DFT results

When cobalt hydroxybromide in C2/m is calculated with r2SCAN+U, the C46 is 3.8 GPa.
When VCr$_{2}$Mn in F$\bar{4}$3m is calculated with r2SCAN, the g(E$_{F}$) is 0.19 per eV per atom.
We ran r2SCAN on Hf$_{9}$Mo$_{4}$P in P6$_{3}$/mmc and found that its bulk modulus B$_{0}$ is 147 GPa.
We ran r2SCAN+rVV10 on Na$_{3}$Ce$_{2}$NpTe$_{6}$ in C2/m and found that its formation energy relative to the convex hull is 0.0 meV/atom, its cohesive energy (E$_{coh}$) is 4.16 eV per atom, its calculated density is 5.63 g/cc and its ΔE$_{f}$ with SOC is -1.469 eV per atom.
We ran r2SCAN+rVV10 on C$_{17}$H$_{13}$IN$_{2}$O$_{2}$Pd in P$\bar{1}$ and found that its formation energy relative to the convex hull is 220 meV/atom, its cohesive energy (E$_{coh}$) is 5.17 eV per atom, its calculated density is 2.16 g/cc and its ΔE$_{f}$ with SOC is -0.101 eV per atom.
We ran r2SCAN on Ba$_{3}$Ag$_{2}$Zn$_{4}$ in C2/m and found that its absorptive part of the interband relative permittivity at 0.5 eV is 70, its absorptive part of the interband relative permittivity at 0.75 eV is 45, its absorptive part of the interband relative permittivity at 1 eV is 38, its absorptive part of the interband relative permittivity at 1.25 eV is 25, its absorptive part of the interband relative permittivity at 1.5 eV is 14 and its absorptive part of the interband relative permittivity at 2 eV is 8.6.
When BaTaRuAs$_{2}$ in I$\bar{4}$m2 is calculated with r2SCAN, the optical reflectivity R at 450 nm is 41 %, the optical reflectivity R at 550 nm is 39 %, the optical reflectivity R at 633 nm is 35 % and the optical reflectivity R at 650 nm is 35 %.
We ran r2SCAN+U shifted to the HSE06 gap on MnVCl$_{4}$ in Imma and found that its direct-transition absorption onset at α = 1 × 10⁴ cm⁻¹ is 4.10 eV, its calculated absorption onset energy minus bandgap is 0.22 eV, its direct-transition absorption onset at α = 10 × 10⁴ cm⁻¹ is 5.53 eV, its α at 589 nm (direct transitions only) is 0.00 per μm and its η$_{max}$ of an ideal 0.5 μm thick solar cell (direct transitions only) is 0.0 %.